{"compound": "HfZrO₄", "space_group": "Cmmm", "system": "Hf-site Co, best-case growth conditions for incorporation, μ_Co = -1.77 eV and μ_Hf = -9.21 eV with the elemental standard states as zero", "method": "r²SCAN with HSE06 band edges", "remark": "a lower state may be missing; the host itself is unstable; the chemical potentials are unsure; not checked against measurements", "defect formation energy at the valence band maximum (q = +3) [eV]": 1.21}
{"compound": "GaAl₃P₄", "space_group": "P4̄3m", "system": "Ga-site Sn, atomically ordered alloy, growth limit most favourable to defect formation, tin and gallium chemical potentials of 0 and -0.94 eV, respectively, measured from the elements", "method": "r²SCAN with HSE06 band edges", "remark": "not checked against measurements", "defect formation energy at the valence band maximum (q = +1) [eV]": -1.09, "defect formation energy at the valence band maximum (q = -1) [eV]": 3.77, "E_form (EF at midgap) [eV]": 0.06}
{"compound": "hafnon (HfSiO₄)", "system": "Si-site Pd, Δμi = 0 for all elements, relative to the elemental phases", "method": "HSE06", "remark": "a hybrid suits this metal reservoir poorly; not checked against measurements", "defect formation energy at the valence band maximum (q = -3) [eV]": 22.65, "defect formation energy at the valence band maximum (q = -4) [eV]": 28.57}
{"compound": "zinc-blende GeSi", "space_group": "F4̄3m", "system": "Ge-site S, best-case growth conditions for incorporation, μ_S = -1.14 eV and μ_Ge = 0 eV with the elemental standard states as zero", "method": "r²SCAN with HSE06 band edges", "remark": "not checked against measurements", "defect formation energy at the valence band maximum (q = -1) [eV]": 4.20, "defect formation energy at the valence band maximum (q = -2) [eV]": 5.63}
{"compound": "YAl₃N₄", "space_group": "Cm", "system": "Y-site Bi, atomically ordered alloy, growth limit most favourable to defect formation, bismuth and yttrium chemical potentials of 0 and -2.89 eV, respectively, measured from the elements", "method": "r²SCAN with HSE06 band edges", "remark": "the host itself is unstable; the chemical potentials are unsure; not checked against measurements", "defect formation energy at the valence band maximum (q = +2) [eV]": -0.88, "defect formation energy at the valence band maximum (q = +1) [eV]": 0.73, "defect formation energy at the valence band maximum (q = 0) [eV]": 3.03, "defect formation energy at the valence band maximum (q = -1) [eV]": 6.72, "E_form (EF at midgap) [eV]": 2.58}
{"compound": "hexagonal CdSe", "system": "Cd-site Re, μ_Re = 0 eV and μ_Cd = 0 eV, referenced to the elements", "method": "r²SCAN+rVV10 with HSE06 band edges", "remark": "the defect may not keep this charge in a larger cell; an unsure finite-size correction; not checked against measurements", "defect formation energy at the valence band maximum (q = +4) [eV]": 2.95}
{"compound": "α-As₂Te₃", "space_group": "C2/m", "system": "As-site Ni, Wyckoff position 4i, 6-fold coordinated by Te at 2.88 Å on average, chemical potentials chosen to minimize the formation energy, μ_Ni = -0.86 eV and μ_As = -0.02 eV referenced to the elements", "method": "r²SCAN+rVV10 with HSE06 band edges", "remark": "not checked against measurements", "defect formation energy at the valence band maximum (q = +1) [eV]": 0.49, "defect formation energy at the valence band maximum (q = 0) [eV]": 0.80, "defect formation energy at the valence band maximum (q = -1) [eV]": 1.23, "defect formation energy at the valence band maximum (q = -2) [eV]": 2.29, "E_form (EF at midgap) [eV]": 0.80}
{"compound": "MgZn3Se4", "space_group": "P-43m", "system": "As on Se's site, an ordered alloy, in the growth that favours it most, with chemical potentials relative to the elements of -0.22 eV for As and -1.48 eV for Se", "method": "r²SCAN with HSE06 band edges", "remark": "a lower state may be missing; the defect may not keep this charge in a larger cell; an unsure finite-size correction; not checked against measurements", "defect formation energy at the valence band maximum (q = +5) [eV]": 1.62}
{"compound": "Zn2SnO4", "space_group": "P4122", "system": "interstitial As, in the growth that favours it most, with chemical potentials relative to the elements of 0 eV for As", "method": "r²SCAN with HSE06 band edges", "remark": "a lower state may be missing; not checked against measurements", "defect formation energy at the valence band maximum (q = +2) [eV]": -0.48, "defect formation energy at the valence band maximum (q = +1) [eV]": 2.09}
{"compound": "InAlP₂", "space_group": "P4̄m2", "system": "P-site B, best-case growth conditions for incorporation, μ_B = -0.25 eV and μ_P = -0.76 eV with the elemental standard states as zero", "method": "r²SCAN with HSE06 band edges", "remark": "not checked against measurements", "defect formation energy at the valence band maximum (q = +4) [eV]": 3.67, "defect formation energy at the valence band maximum (q = +3) [eV]": 4.13, "defect formation energy at the valence band maximum (q = +2) [eV]": 4.08, "defect formation energy at the valence band maximum (q = 0) [eV]": 3.41, "defect formation energy at the valence band maximum (q = -1) [eV]": 3.92, "defect formation energy at the valence band maximum (q = -2) [eV]": 5.03}
{"compound": "Ga3AlP4", "space_group": "P-43m", "system": "interstitial Ni, an ordered alloy, in the growth that favours it most, with chemical potentials relative to the elements of -0.47 eV for Ni", "method": "r²SCAN with HSE06 band edges", "remark": "a lower state may be missing; the defect may not keep this charge in a larger cell; not checked against measurements", "defect formation energy at the valence band maximum (q = -1) [eV]": 4.41}
{"compound": "rhombohedral BaTiO₃", "space_group": "R3m", "system": "Ag at an interstitial site, best-case growth conditions for incorporation, μ_Ag = 0 eV with the elemental standard state as zero", "method": "r²SCAN with HSE06 band edges", "remark": "a lower state may be missing; not checked against measurements", "defect formation energy at the valence band maximum (q = +3) [eV]": -0.15, "defect formation energy at the valence band maximum (q = +2) [eV]": 1.43, "defect formation energy at the valence band maximum (q = +1) [eV]": 3.48, "E_form (EF at midgap) [eV]": 5.39}